Computed values

amorphous form of InGaZnO4, O atom (bonded to 2 In and 1 Ga; 3.79 Å from the defect) at an O vacancy holding two H (charge +2; as one H on metal and a hydroxyl; the missing O was bonded to 3 In; nearest metals In at 2.0 Å, In at 2.1 Å, In at 2.3 Å, Zn at 3.1 Å and In at 3.2 Å) | LAK on r2SCAN geometries (remark: such values missed their lab check; a learned potential made the glass) | ¹⁷O quadrupolar coupling constant C_Q: 5.47 MHz